Within DFT-r2SCAN, F|Ge1Si1|CN at +3% strain with 25×10¹² holes per cm² is found to have a Stark contribution to the band-gap shift of 14 meV and a capacitance equivalent thickness of 1.77 nm.
Within DFT-r2SCAN, Mn4Al11 (P-1) is found to have a volumetric mass density of 4.02 g/cm^3, a signed distance to the hull of all other phases (positive above) of 9 meV atom⁻¹, a cohesive energy per atom of 3.72 eV per atom and a N(EF) of 0.30 per eV per atom.
Within PBEsol, Si: silicon with 4 H added, structure 2704d3 is found to have an energy difference ΔE with respect to the starting configuration of -2.73 eV.
cubic MgPdSn (F4̄3m) was studied in DFT (LDA), where its magnetization M equals 0.00 μB per atom.